Relaxed structures from a DFT study of CH3OH adsorbed on Ru(10-15) precovered with 1.8 (Cp) per nm²

They can include metastable forms and reference structures, such as a clean host or a free molecule. Learned potentials proposed many of the starting structures, and made any amorphous part.

A slab (C16H19ORu100), relaxed in rev-vdW-DF2 with the first 50 atoms held:
136
Lattice="14.2115 0 0 -6.4626 11.9131 0 0 0 25" pbc="T T F"
Ru 7.378 0.919 6
Ru 6.086 3.301 6
Ru 4.793 5.684 6
Ru 3.501 8.067 6
Ru 2.208 10.449 6
Ru 0.273 0.148 6.134
Ru -1.02 2.53 6.134
Ru -2.312 4.913 6.134
Ru -3.605 7.296 6.134
Ru -4.897 9.678 6.134
Ru 4.793 1.058 6.803
Ru 3.501 3.441 6.803
Ru 2.208 5.824 6.803
Ru 0.916 8.206 6.803
Ru -0.377 10.589 6.803
Ru 11.899 0.287 6.937
Ru 10.607 2.67 6.937
Ru 9.314 5.053 6.937
Ru 8.022 7.435 6.937
Ru 6.729 9.818 6.937
Ru 2.208 1.198 7.607
Ru 0.916 3.581 7.607
Ru -0.377 5.963 7.607
Ru -1.669 8.346 7.607
Ru -2.962 10.729 7.607
Ru 9.314 0.427 7.741
Ru 8.022 2.81 7.741
Ru 6.729 5.192 7.741
Ru 5.437 7.575 7.741
Ru 4.144 9.957 7.741
Ru -0.377 1.338 8.411
Ru -1.669 3.72 8.411
Ru -2.962 6.103 8.411
Ru -4.254 8.485 8.411
Ru -5.547 10.868 8.411
Ru 6.729 0.567 8.544
Ru 5.437 2.949 8.544
Ru 4.144 5.332 8.544
Ru 2.852 7.714 8.544
Ru 1.559 10.097 8.544
Ru 11.25 1.477 9.214
Ru 9.957 3.86 9.214
Ru 8.665 6.242 9.214
Ru 7.372 8.625 9.214
Ru 6.08 11.008 9.214
Ru 4.144 0.706 9.348
Ru 2.852 3.089 9.348
Ru 1.559 5.471 9.348
Ru 0.267 7.854 9.348
Ru -1.026 10.237 9.348
Ru 8.668 1.621 10.009
Ru 7.382 4.011 10.008
Ru 6.093 6.384 10.013
Ru 4.791 8.765 10.01
Ru 3.495 11.146 10.018
Ru 1.569 0.855 10.133
Ru 0.282 3.229 10.134
Ru -1.017 5.617 10.116
Ru -2.311 7.997 10.126
Ru -3.601 10.379 10.116
Ru 6.079 1.759 10.791
Ru 4.796 4.145 10.79
Ru 3.496 6.519 10.8
Ru 2.207 8.9 10.779
Ru 0.91 11.291 10.783
Ru 11.891 3.367 10.93
Ru 8.011 10.515 10.931
Ru 13.173 0.979 10.953
Ru 10.593 5.737 10.956
Ru 9.292 8.135 10.954
Ru 3.479 1.882 11.65
Ru 0.898 6.652 11.64
Ru -0.429 9.025 11.603
Ru -1.693 11.416 11.636
Ru 10.589 1.108 11.698
Ru 9.286 3.496 11.721
Ru 2.186 4.282 11.651
Ru 8.009 5.883 11.73
Ru 6.696 8.261 11.725
Ru 5.413 10.659 11.696
Ru 0.875 2.026 12.341
Ru -0.387 4.425 12.31
Ru -1.713 6.801 12.334
Ru -2.98 9.149 12.326
Ru -4.256 11.563 12.315
Ru 7.959 1.274 12.457
Ru 6.685 3.628 12.47
Ru 5.386 6.005 12.476
Ru 4.112 8.355 12.463
Ru 2.834 10.785 12.554
Ru 12.561 2.251 13.139
Ru 10.012 6.976 13.086
Ru 7.444 11.689 13.134
Ru 5.472 1.454 13.225
Ru 4.215 3.799 13.222
Ru 11.305 4.592 13.164
Ru 1.54 8.554 13.232
Ru 8.722 9.357 13.158
Ru 0.251 10.951 13.243
Ru 2.933 6.177 13.266
H 0.868 5.524 14.533
C 2.659 11.464 14.742
H 9.645 0.5 14.842
H 4.378 10.044 14.847
C 3.302 10.188 14.753
H 9.443 2.913 14.941
C 10.489 3.209 14.998
C 11.618 2.284 15.084
O 1.675 5.666 15.09
H 6.454 8.7 15.064
C 2.314 9.164 15.126
C 7.246 9.447 15.057
C 7.029 10.894 15.109
C 1.245 11.283 15.117
C -1.402 3.091 15.199
H 1.99 3.589 15.206
C -1.837 4.497 15.237
C -4.888 10.417 15.168
C -5.875 11.509 15.157
C 10.942 4.534 15.292
C 8.629 9.169 15.304
C 1.043 9.853 15.284
H 11.517 1.257 15.438
H -3.825 10.562 15.357
H 0.815 0.587 15.549
H -1.197 5.334 15.515
H 6.104 11.337 15.481
H -0.453 2.755 15.615
H 10.32 5.367 15.62
H 9.048 8.223 15.648
H 7.16 0.124 15.686
H 2.581 8.265 15.687
H 0.183 9.419 15.792
C 1.957 4.477 15.861
H 2.94 4.629 16.323
H 1.193 4.353 16.644

A slab (C16H19ORu100), relaxed in rev-vdW-DF2 with the first 50 atoms held:
136
Lattice="14.2115 0 0 -6.4626 11.9131 0 0 0 25" pbc="T T F"
Ru 7.378 0.919 6
Ru 6.086 3.301 6
Ru 4.793 5.684 6
Ru 3.501 8.067 6
Ru 2.208 10.449 6
Ru 0.273 0.148 6.134
Ru -1.02 2.53 6.134
Ru -2.312 4.913 6.134
Ru -3.605 7.296 6.134
Ru -4.897 9.678 6.134
Ru 4.793 1.058 6.803
Ru 3.501 3.441 6.803
Ru 2.208 5.824 6.803
Ru 0.916 8.206 6.803
Ru -0.377 10.589 6.803
Ru 11.899 0.287 6.937
Ru 10.607 2.67 6.937
Ru 9.314 5.053 6.937
Ru 8.022 7.435 6.937
Ru 6.729 9.818 6.937
Ru 2.208 1.198 7.607
Ru 0.916 3.581 7.607
Ru -0.377 5.963 7.607
Ru -1.669 8.346 7.607
Ru -2.962 10.729 7.607
Ru 9.314 0.427 7.741
Ru 8.022 2.81 7.741
Ru 6.729 5.192 7.741
Ru 5.437 7.575 7.741
Ru 4.144 9.957 7.741
Ru -0.377 1.338 8.411
Ru -1.669 3.72 8.411
Ru -2.962 6.103 8.411
Ru -4.254 8.485 8.411
Ru -5.547 10.868 8.411
Ru 6.729 0.567 8.544
Ru 5.437 2.949 8.544
Ru 4.144 5.332 8.544
Ru 2.852 7.714 8.544
Ru 1.559 10.097 8.544
Ru 11.25 1.477 9.214
Ru 9.957 3.86 9.214
Ru 8.665 6.242 9.214
Ru 7.372 8.625 9.214
Ru 6.08 11.008 9.214
Ru 4.144 0.706 9.348
Ru 2.852 3.089 9.348
Ru 1.559 5.471 9.348
Ru 0.267 7.854 9.348
Ru -1.026 10.237 9.348
Ru 8.673 1.62 10.014
Ru 7.379 4.006 10.002
Ru 6.087 6.386 10.008
Ru 4.79 8.765 10.01
Ru 3.498 11.151 10.025
Ru 1.574 0.849 10.118
Ru 0.284 3.234 10.128
Ru -1.014 5.611 10.114
Ru -2.316 7.998 10.13
Ru -3.602 10.374 10.13
Ru 6.078 1.761 10.792
Ru 4.794 4.145 10.791
Ru 3.497 6.52 10.801
Ru 2.205 8.901 10.783
Ru 0.909 11.293 10.781
Ru 13.172 0.974 10.944
Ru 11.877 3.371 10.942
Ru 10.601 5.749 10.929
Ru 8.007 10.519 10.936
Ru 9.293 8.13 10.961
Ru 2.192 4.283 11.646
Ru 0.898 6.645 11.645
Ru -0.43 9.02 11.607
Ru -1.697 11.412 11.636
Ru 10.596 1.123 11.719
Ru 3.484 1.885 11.651
Ru 9.289 3.494 11.722
Ru 7.995 5.883 11.709
Ru 6.705 8.258 11.718
Ru 5.415 10.653 11.701
Ru 0.87 2.032 12.327
Ru -0.403 4.377 12.326
Ru -1.669 6.792 12.317
Ru -2.995 9.154 12.338
Ru -4.258 11.565 12.315
Ru 7.962 1.275 12.457
Ru 6.682 3.626 12.471
Ru 5.387 6.009 12.475
Ru 4.113 8.354 12.463
Ru 2.832 10.792 12.555
Ru 12.596 2.212 13.081
Ru 10.012 6.9 13.126
Ru 7.441 11.737 13.139
Ru 5.472 1.45 13.224
Ru 4.222 3.804 13.226
Ru 11.309 4.58 13.162
Ru 1.552 8.559 13.239
Ru 8.724 9.384 13.166
Ru 0.247 10.949 13.242
Ru 2.928 6.176 13.27
H 0.81 5.42 14.4
C 3.309 10.27 14.748
C 2.629 11.524 14.75
H 9.591 0.577 14.841
H 4.388 10.168 14.846
H 8.97 3.785 14.914
C 9.742 4.551 14.97
O 1.581 5.589 15.009
C 9.462 5.982 15.035
H 1.992 3.527 15.114
C 2.352 9.21 15.116
C -4.931 10.517 15.147
C 1.221 11.297 15.122
C -5.796 11.707 15.145
C -3.481 6.653 15.207
H 6.228 9.142 15.194
C 7.091 9.805 15.17
C 7.048 11.247 15.215
C 11.117 4.324 15.3
C -2.453 5.604 15.253
H 8.47 6.364 15.279
C 8.445 9.358 15.302
C 1.062 9.861 15.283
H 1.02 0.78 15.442
H -3.863 10.554 15.358
H -1.413 5.793 15.513
H 6.184 11.823 15.55
H 11.559 3.387 15.641
H -3.319 7.641 15.638
H 7.111 0.119 15.692
H 2.649 8.322 15.679
H 8.743 8.392 15.699
C 1.846 4.396 15.78
H 0.219 9.401 15.798
H 2.762 4.587 16.351
H 1.008 4.205 16.469

A slab (C16H19ORu100), relaxed in rev-vdW-DF2 with the first 50 atoms held:
136
Lattice="14.2115 0 0 -6.4626 11.9131 0 0 0 25" pbc="T T F"
Ru 7.378 0.919 6
Ru 6.086 3.301 6
Ru 4.793 5.684 6
Ru 3.501 8.067 6
Ru 2.208 10.449 6
Ru 0.273 0.148 6.134
Ru -1.02 2.53 6.134
Ru -2.312 4.913 6.134
Ru -3.605 7.296 6.134
Ru -4.897 9.678 6.134
Ru 4.793 1.058 6.803
Ru 3.501 3.441 6.803
Ru 2.208 5.824 6.803
Ru 0.916 8.206 6.803
Ru -0.377 10.589 6.803
Ru 11.899 0.287 6.937
Ru 10.607 2.67 6.937
Ru 9.314 5.053 6.937
Ru 8.022 7.435 6.937
Ru 6.729 9.818 6.937
Ru 2.208 1.198 7.607
Ru 0.916 3.581 7.607
Ru -0.377 5.963 7.607
Ru -1.669 8.346 7.607
Ru -2.962 10.729 7.607
Ru 9.314 0.427 7.741
Ru 8.022 2.81 7.741
Ru 6.729 5.192 7.741
Ru 5.437 7.575 7.741
Ru 4.144 9.957 7.741
Ru -0.377 1.338 8.411
Ru -1.669 3.72 8.411
Ru -2.962 6.103 8.411
Ru -4.254 8.485 8.411
Ru -5.547 10.868 8.411
Ru 6.729 0.567 8.544
Ru 5.437 2.949 8.544
Ru 4.144 5.332 8.544
Ru 2.852 7.714 8.544
Ru 1.559 10.097 8.544
Ru 11.25 1.477 9.214
Ru 9.957 3.86 9.214
Ru 8.665 6.242 9.214
Ru 7.372 8.625 9.214
Ru 6.08 11.008 9.214
Ru 4.144 0.706 9.348
Ru 2.852 3.089 9.348
Ru 1.559 5.471 9.348
Ru 0.267 7.854 9.348
Ru -1.026 10.237 9.348
Ru 8.674 1.619 10.012
Ru 7.378 4.006 10
Ru 6.086 6.385 10.006
Ru 4.793 8.767 10.011
Ru 3.499 11.151 10.026
Ru 1.578 0.845 10.119
Ru 0.281 3.242 10.127
Ru -1.016 5.611 10.114
Ru -2.311 7.996 10.133
Ru -3.602 10.374 10.123
Ru 6.079 1.76 10.79
Ru 4.792 4.143 10.792
Ru 3.498 6.52 10.8
Ru 2.205 8.899 10.781
Ru 0.907 11.291 10.785
Ru 13.167 0.975 10.928
Ru 11.877 3.369 10.944
Ru 10.602 5.747 10.93
Ru 9.298 8.117 10.938
Ru 8.001 10.52 10.918
Ru 2.191 4.284 11.647
Ru 0.895 6.645 11.647
Ru -0.432 9.024 11.61
Ru -1.701 11.416 11.643
Ru 10.593 1.126 11.722
Ru 3.488 1.886 11.653
Ru 9.288 3.491 11.719
Ru 7.993 5.881 11.709
Ru 6.695 8.263 11.731
Ru 5.422 10.641 11.72
Ru 0.868 2.06 12.309
Ru -0.414 4.379 12.332
Ru -1.671 6.794 12.32
Ru -2.995 9.131 12.333
Ru -4.299 11.573 12.373
Ru 7.966 1.275 12.455
Ru 6.684 3.629 12.468
Ru 5.388 6.01 12.474
Ru 4.114 8.357 12.463
Ru 2.838 10.786 12.552
Ru 12.6 2.202 13.078
Ru 10.001 6.895 13.126
Ru 8.695 9.353 13.109
Ru 7.403 11.738 13.128
Ru 5.484 1.455 13.224
Ru 4.223 3.802 13.227
Ru 11.307 4.582 13.167
Ru 1.546 8.557 13.235
Ru 0.258 10.959 13.249
Ru 2.926 6.173 13.269
H 0.793 5.451 14.403
C -4.311 11.69 14.602
C 2.71 11.474 14.741
H 3.016 0.411 14.828
H 9.713 0.504 14.835
H 4.412 10.036 14.835
C -4.256 10.242 14.835
C 3.335 10.192 14.752
H 8.866 3.851 14.886
C 0.777 0.192 14.975
C 9.652 4.6 14.966
O 1.573 5.592 15.008
C 9.409 6.034 15.045
H -3.313 9.714 14.995
H 1.947 3.523 15.08
C 2.335 9.178 15.122
C 1.29 11.308 15.11
C -3.518 6.669 15.22
C 8.662 9.77 15.25
C 11.021 4.333 15.295
C -2.516 5.598 15.272
H 8.429 6.453 15.28
C 1.071 9.882 15.282
C 7.774 10.926 15.29
H 0.544 1.188 15.355
H 11.428 3.382 15.639
H -1.477 5.758 15.556
H 7.211 0.156 15.676
H -3.344 7.651 15.66
H 2.593 8.279 15.688
C 1.814 4.383 15.761
H 8.467 8.837 15.78
H 0.211 9.46 15.803
H 6.799 10.911 15.78
H 2.732 4.548 16.336
H 0.971 4.196 16.444

A slab (C16H19ORu100), relaxed in rev-vdW-DF2 with the first 50 atoms held:
136
Lattice="14.2115 0 0 -6.4626 11.9131 0 0 0 25" pbc="T T F"
Ru 7.378 0.919 6
Ru 6.086 3.301 6
Ru 4.793 5.684 6
Ru 3.501 8.067 6
Ru 2.208 10.449 6
Ru 0.273 0.148 6.134
Ru -1.02 2.53 6.134
Ru -2.312 4.913 6.134
Ru -3.605 7.296 6.134
Ru -4.897 9.678 6.134
Ru 4.793 1.058 6.803
Ru 3.501 3.441 6.803
Ru 2.208 5.824 6.803
Ru 0.916 8.206 6.803
Ru -0.377 10.589 6.803
Ru 11.899 0.287 6.937
Ru 10.607 2.67 6.937
Ru 9.314 5.053 6.937
Ru 8.022 7.435 6.937
Ru 6.729 9.818 6.937
Ru 2.208 1.198 7.607
Ru 0.916 3.581 7.607
Ru -0.377 5.963 7.607
Ru -1.669 8.346 7.607
Ru -2.962 10.729 7.607
Ru 9.314 0.427 7.741
Ru 8.022 2.81 7.741
Ru 6.729 5.192 7.741
Ru 5.437 7.575 7.741
Ru 4.144 9.957 7.741
Ru -0.377 1.338 8.411
Ru -1.669 3.72 8.411
Ru -2.962 6.103 8.411
Ru -4.254 8.485 8.411
Ru -5.547 10.868 8.411
Ru 6.729 0.567 8.544
Ru 5.437 2.949 8.544
Ru 4.144 5.332 8.544
Ru 2.852 7.714 8.544
Ru 1.559 10.097 8.544
Ru 11.25 1.477 9.214
Ru 9.957 3.86 9.214
Ru 8.665 6.242 9.214
Ru 7.372 8.625 9.214
Ru 6.08 11.008 9.214
Ru 4.144 0.706 9.348
Ru 2.852 3.089 9.348
Ru 1.559 5.471 9.348
Ru 0.267 7.854 9.348
Ru -1.026 10.237 9.348
Ru 8.674 1.618 10.012
Ru 7.378 4.006 10
Ru 6.086 6.385 10.005
Ru 4.793 8.767 10.011
Ru 3.499 11.151 10.025
Ru 1.578 0.846 10.119
Ru 0.281 3.243 10.127
Ru -1.016 5.611 10.114
Ru -2.311 7.996 10.132
Ru -3.602 10.375 10.124
Ru 6.079 1.76 10.79
Ru 4.792 4.143 10.792
Ru 3.497 6.52 10.8
Ru 2.205 8.899 10.782
Ru 0.906 11.291 10.784
Ru 13.166 0.976 10.927
Ru 11.877 3.37 10.943
Ru 10.601 5.748 10.933
Ru 9.297 8.117 10.94
Ru 8.005 10.519 10.921
Ru 2.191 4.284 11.647
Ru 0.895 6.646 11.647
Ru -0.431 9.023 11.61
Ru -1.701 11.416 11.643
Ru 10.593 1.126 11.721
Ru 3.488 1.886 11.653
Ru 9.287 3.49 11.718
Ru 7.994 5.883 11.708
Ru 6.694 8.262 11.728
Ru 5.422 10.641 11.719
Ru 0.866 2.06 12.31
Ru -0.417 4.38 12.332
Ru -1.671 6.795 12.319
Ru -2.995 9.131 12.331
Ru -4.294 11.573 12.375
Ru 7.965 1.275 12.456
Ru 6.684 3.629 12.468
Ru 5.388 6.009 12.473
Ru 4.114 8.357 12.462
Ru 2.839 10.786 12.552
Ru 12.596 2.204 13.077
Ru 10.009 6.903 13.131
Ru 8.701 9.365 13.116
Ru 7.405 11.739 13.125
Ru 5.484 1.455 13.224
Ru 4.223 3.802 13.227
Ru 11.307 4.582 13.167
Ru 1.55 8.556 13.237
Ru 0.257 10.956 13.247
Ru 2.926 6.174 13.269
H 0.8 5.435 14.404
C -4.323 11.667 14.607
C 3.341 10.212 14.749
C 2.692 11.483 14.744
H 3.029 0.349 14.841
H 9.679 0.522 14.837
H 4.42 10.075 14.833
H 8.793 3.931 14.88
C -4.341 10.218 14.868
C 0.785 0.239 14.966
C 9.61 4.646 14.972
O 1.578 5.588 15.008
H 1.994 3.527 15.089
C 9.427 6.086 15.064
C 2.357 9.18 15.118
H -3.428 9.659 15.072
C 1.277 11.292 15.114
C -3.471 6.664 15.222
H 0.595 1.256 15.312
C 10.968 4.317 15.284
C -2.513 5.552 15.268
H 8.47 6.544 15.316
C 8.548 9.82 15.265
C 1.082 9.861 15.282
C 7.719 11.021 15.294
H 11.332 3.345 15.619
H -1.472 5.668 15.565
H 7.187 0.128 15.686
H -3.251 7.639 15.657
H 2.632 8.283 15.679
C 1.834 4.386 15.766
H 8.293 8.899 15.792
H 0.23 9.424 15.802
H 6.748 11.065 15.79
H 0.986 4.182 16.439
H 2.741 4.57 16.354
